Q: What does PBEsol on HSE06 geometries give for the mean line of the regular Zr atoms inside the amorphous ZrO2 in a stack of ZrO<sub>2</sub>/SiO<sub>2</sub> (IL)/Si(001) (remark: one small model of the interface)?
A: The σ of the initial-state Zr 3d core-level shifts over atoms is 0.20 eV.